DFT results

- Ra2BaIrO6 [I4/m]: r2SCAN meta-GGA O2 release energy 4.22 eV per molecule